Calculated properties

| formula | symmetry | functional | remark | calculated band-gap energy [eV] |
|---|---|---|---|---|
| HgZnGe2As4 | I-4 | HSE | - | 0.37 |
| TmNbSi | P4/nmm | r²SCAN | 4f levels left out | 0.00 |